{"compound": "yttrium zirconate pyrochlore", "system": "electrons as charge carriers", "method": "r2SCAN+SOC", "absolute Seebeck coefficient S(T = 600 K) at doping level N = 1e+18 cm⁻³ [μV K⁻¹]": -554, "absolute Seebeck coefficient S(T = 600 K) at doping level N = 1e+19 cm⁻³ [μV K⁻¹]": -357, "absolute Seebeck coefficient S(T = 600 K) at doping level N = 1e+20 cm⁻³ [μV K⁻¹]": -173, "absolute Seebeck coefficient S(T = 600 K) at doping level N = 1e+21 cm⁻³ [μV K⁻¹]": -51}
{"compound": "hexagonal WMoSe3S", "space_group": "P-6m2, hexagonal", "system": "hole transport", "method": "HSE06+SOC", "absolute Seebeck coefficient S(T = 600 K) at doping level N = 1e+18 cm⁻³ [μV K⁻¹]": 490, "absolute Seebeck coefficient S(T = 600 K) at doping level N = 1e+19 cm⁻³ [μV K⁻¹]": 296, "absolute Seebeck coefficient S(T = 600 K) at doping level N = 1e+20 cm⁻³ [μV K⁻¹]": 137, "absolute Seebeck coefficient S(T = 600 K) at doping level N = 1e+21 cm⁻³ [μV K⁻¹]": 66}
{"compound": "B1 calcium polonide", "system": "electrons as charge carriers", "method": "HSE06+SOC", "absolute Seebeck coefficient S(T = 600 K) at doping level N = 1e+18 cm⁻³ [μV K⁻¹]": -566, "absolute Seebeck coefficient S(T = 600 K) at doping level N = 1e+19 cm⁻³ [μV K⁻¹]": -369, "absolute Seebeck coefficient S(T = 600 K) at doping level N = 1e+20 cm⁻³ [μV K⁻¹]": -182, "absolute Seebeck coefficient S(T = 600 K) at doping level N = 1e+21 cm⁻³ [μV K⁻¹]": -56}
{"compound": "defect chalcopyrite mercury gallium selenide", "space_group": "I-4, tetragonal", "system": "electrons as charge carriers", "method": "HSE06+SOC", "absolute Seebeck coefficient S(T = 600 K) at doping level N = 1e+18 cm⁻³ [μV K⁻¹]": -346, "absolute Seebeck coefficient S(T = 600 K) at doping level N = 1e+19 cm⁻³ [μV K⁻¹]": -164, "absolute Seebeck coefficient S(T = 600 K) at doping level N = 1e+20 cm⁻³ [μV K⁻¹]": -55}
{"compound": "tetragonal MgBeSi2P4", "space_group": "I-4, tetragonal", "system": "hole transport", "method": "r2SCAN+SOC", "absolute Seebeck coefficient S(T = 600 K) at doping level N = 1e+18 cm⁻³ [μV K⁻¹]": 709, "absolute Seebeck coefficient S(T = 600 K) at doping level N = 1e+19 cm⁻³ [μV K⁻¹]": 511, "absolute Seebeck coefficient S(T = 600 K) at doping level N = 1e+20 cm⁻³ [μV K⁻¹]": 317, "absolute Seebeck coefficient S(T = 600 K) at doping level N = 1e+21 cm⁻³ [μV K⁻¹]": 145}
{"compound": "monoclinic BiS2 (bismuth disulfide)", "space_group": "C2/m, monoclinic", "system": "electrons as charge carriers", "method": "HSE06+SOC", "absolute Seebeck coefficient S(T = 600 K) at doping level N = 1e+18 cm⁻³ [μV K⁻¹]": -555, "absolute Seebeck coefficient S(T = 600 K) at doping level N = 1e+19 cm⁻³ [μV K⁻¹]": -361, "absolute Seebeck coefficient S(T = 600 K) at doping level N = 1e+20 cm⁻³ [μV K⁻¹]": -196, "absolute Seebeck coefficient S(T = 600 K) at doping level N = 1e+21 cm⁻³ [μV K⁻¹]": -79}
{"compound": "hexagonal ZnMoN2", "space_group": "P63mc, hexagonal", "system": "electrons as charge carriers", "method": "r2SCAN+SOC", "remark": "The undoped crystal's own electrons and holes change the coefficient by 10 μV/K or more up to 10¹⁹ per cm³ at 300 K, up to 10²⁰ at 600 K and up to 10²⁰ at 900 K, and the second set's often at heavier doping and lower temperature too. Those values hang on the gap, and on giving electrons and holes the same relaxation time. r2SCAN usually makes a gap too narrow. HSE06 gives these bands a gap of 0.53 eV", "absolute Seebeck coefficient S(T = 600 K) at doping level N = 1e+18 cm⁻³ [μV K⁻¹]": -100, "absolute Seebeck coefficient S(T = 600 K) at doping level N = 1e+19 cm⁻³ [μV K⁻¹]": -130, "absolute Seebeck coefficient S(T = 600 K) at doping level N = 1e+20 cm⁻³ [μV K⁻¹]": -214, "absolute Seebeck coefficient S(T = 600 K) at doping level N = 1e+21 cm⁻³ [μV K⁻¹]": -98}
{"compound": "monoclinic BiGa2BO6", "space_group": "C2/c, monoclinic", "system": "hole transport", "method": "HSE06+SOC", "absolute Seebeck coefficient S(T = 600 K) at doping level N = 1e+18 cm⁻³ [μV K⁻¹]": 713, "absolute Seebeck coefficient S(T = 600 K) at doping level N = 1e+19 cm⁻³ [μV K⁻¹]": 515, "absolute Seebeck coefficient S(T = 600 K) at doping level N = 1e+20 cm⁻³ [μV K⁻¹]": 318, "absolute Seebeck coefficient S(T = 600 K) at doping level N = 1e+21 cm⁻³ [μV K⁻¹]": 130}
{"compound": "monoclinic AgAlP2S6", "space_group": "C2, monoclinic", "system": "electrons as charge carriers", "method": "HSE06+SOC", "absolute Seebeck coefficient S(T = 600 K) at doping level N = 1e+18 cm⁻³ [μV K⁻¹]": -478, "absolute Seebeck coefficient S(T = 600 K) at doping level N = 1e+19 cm⁻³ [μV K⁻¹]": -284, "absolute Seebeck coefficient S(T = 600 K) at doping level N = 1e+20 cm⁻³ [μV K⁻¹]": -125, "absolute Seebeck coefficient S(T = 600 K) at doping level N = 1e+21 cm⁻³ [μV K⁻¹]": -95}
{"compound": "CuInTiS4", "space_group": "Imma", "system": "holes", "method": "r2SCAN+SOC", "remark": "The undoped crystal's own electrons and holes change the coefficient by 10 μV/K or more up to 10¹⁹ per cm³ at 300 K, up to 10²⁰ at 600 K and up to 10²¹ at 900 K, and the second set's often at heavier doping and lower temperature too. Those values hang on the gap, and on giving electrons and holes the same relaxation time. r2SCAN can close a real gap. HSE06 gives these bands a gap of 0.58 eV", "absolute Seebeck coefficient S(T = 600 K) at doping level N = 1e+18 cm⁻³ [μV K⁻¹]": 17, "absolute Seebeck coefficient S(T = 600 K) at doping level N = 1e+19 cm⁻³ [μV K⁻¹]": 40, "absolute Seebeck coefficient S(T = 600 K) at doping level N = 1e+20 cm⁻³ [μV K⁻¹]": 163, "absolute Seebeck coefficient S(T = 600 K) at doping level N = 1e+21 cm⁻³ [μV K⁻¹]": 123}
{"compound": "monoclinic Bi2O3 (bismuth oxide)", "space_group": "P21/c, monoclinic", "system": "electrons as charge carriers", "method": "r2SCAN+SOC", "absolute Seebeck coefficient S(T = 600 K) at doping level N = 1e+18 cm⁻³ [μV K⁻¹]": -706, "absolute Seebeck coefficient S(T = 600 K) at doping level N = 1e+19 cm⁻³ [μV K⁻¹]": -508, "absolute Seebeck coefficient S(T = 600 K) at doping level N = 1e+20 cm⁻³ [μV K⁻¹]": -310, "absolute Seebeck coefficient S(T = 600 K) at doping level N = 1e+21 cm⁻³ [μV K⁻¹]": -119}
{"compound": "stannite Ag2CdSnSe4", "system": "electrons as charge carriers", "method": "HSE06+SOC", "absolute Seebeck coefficient S(T = 600 K) at doping level N = 1e+18 cm⁻³ [μV K⁻¹]": -290, "absolute Seebeck coefficient S(T = 600 K) at doping level N = 1e+19 cm⁻³ [μV K⁻¹]": -126, "absolute Seebeck coefficient S(T = 600 K) at doping level N = 1e+20 cm⁻³ [μV K⁻¹]": -43}
{"compound": "orthorhombic SbO2 (antimony tetroxide)", "space_group": "Pna21, orthorhombic", "system": "electrons as charge carriers", "method": "HSE06+SOC", "absolute Seebeck coefficient S(T = 600 K) at doping level N = 1e+18 cm⁻³ [μV K⁻¹]": -605, "absolute Seebeck coefficient S(T = 600 K) at doping level N = 1e+19 cm⁻³ [μV K⁻¹]": -407, "absolute Seebeck coefficient S(T = 600 K) at doping level N = 1e+20 cm⁻³ [μV K⁻¹]": -214, "absolute Seebeck coefficient S(T = 600 K) at doping level N = 1e+21 cm⁻³ [μV K⁻¹]": -61}
{"compound": "ReNCl4", "space_group": "I4", "system": "electrons", "method": "r2SCAN+SOC", "remark": "The undoped crystal's own electrons and holes change the coefficient by 10 μV/K or more up to 10¹⁹ per cm³ at 900 K, and the second set's often at heavier doping and lower temperature too. Those values hang on the gap, and on giving electrons and holes the same relaxation time. r2SCAN usually makes a gap too narrow. HSE06 gives these bands a gap of 1.87 eV", "absolute Seebeck coefficient S(T = 600 K) at doping level N = 1e+18 cm⁻³ [μV K⁻¹]": -687, "absolute Seebeck coefficient S(T = 600 K) at doping level N = 1e+19 cm⁻³ [μV K⁻¹]": -489, "absolute Seebeck coefficient S(T = 600 K) at doping level N = 1e+20 cm⁻³ [μV K⁻¹]": -294, "absolute Seebeck coefficient S(T = 600 K) at doping level N = 1e+21 cm⁻³ [μV K⁻¹]": -117}
{"compound": "monoclinic Cd2P3I", "space_group": "C2/c, monoclinic", "system": "hole transport", "method": "r2SCAN+SOC", "absolute Seebeck coefficient S(T = 600 K) at doping level N = 1e+18 cm⁻³ [μV K⁻¹]": 642, "absolute Seebeck coefficient S(T = 600 K) at doping level N = 1e+19 cm⁻³ [μV K⁻¹]": 445, "absolute Seebeck coefficient S(T = 600 K) at doping level N = 1e+20 cm⁻³ [μV K⁻¹]": 258, "absolute Seebeck coefficient S(T = 600 K) at doping level N = 1e+21 cm⁻³ [μV K⁻¹]": 111}
{"compound": "SrZnAsF", "space_group": "P4/nmm", "system": "holes", "method": "HSE06+SOC", "absolute Seebeck coefficient S(T = 600 K) at doping level N = 1e+18 cm⁻³ [μV K⁻¹]": 637, "absolute Seebeck coefficient S(T = 600 K) at doping level N = 1e+19 cm⁻³ [μV K⁻¹]": 440, "absolute Seebeck coefficient S(T = 600 K) at doping level N = 1e+20 cm⁻³ [μV K⁻¹]": 253, "absolute Seebeck coefficient S(T = 600 K) at doping level N = 1e+21 cm⁻³ [μV K⁻¹]": 92}